First-principles data

| Crystal | Symmetry | Case | Theory | ⁶⁹Ga quadrupolar coupling constant CQ [MHz] | Voronoi spin population of the atom [electrons] |
|---|---|---|---|---|---|
| wurtzite GaN | P63mc, #186 | cadmium–aluminum complex (CdGa–AlGa), charge 0, spin 1/2, about Cs symmetry, nucleus: Ga with 4 N at 1.94 to 1.95 Å, 1.95 Å from the atom with the most spin | PBEsol on HSE06 geometries | 8.06 | 0.000 |